A surface Ru atom (bonded to 9 Ru, and to Cl of the adsorbate; 1.2 Å below the adsorbate-free surface's top heavy atom; one of 2 alike) beside intact adsorbed HfCp2Cl2 on Ru(0001), with a quarter layer of O in hcp hollows (2×2) (coverage 0.99 per nm²) was studied in r2SCAN+rVV10, where its minimum bond distance r_min(Ru–Ru) equals 2.58 Å, its d_max(Ru–Ru) equals 2.74 Å and its interatomic distance of the Ru-Cl bond (substrate to adsorbate) equals 2.48 Å.